Calculations on the (110) surface of strontium tin arsenide (Sr₅Sn₂As₆) in Pbam, no. 55 with r2SCAN+rVV10 yield a surface energy of 0.82 J/m².
With r²SCAN, we obtain for the (110) surface of MgZr8 in Cmcm a surface energy of 1.54 J/m².
With r²SCAN, we obtain for the (221) surface of Nb-Fe-Al compound Nb₆FeAl in Pm-3, no. 200 a surface energy of 2.45 J/m².
Calculations on the (331) surface of ordered InAs₀.₇₅P₀.₂₅ in P-43m, no. 215 with r2SCAN+rVV10 (remark: may be polar) yield a surface energy of 0.89 J/m².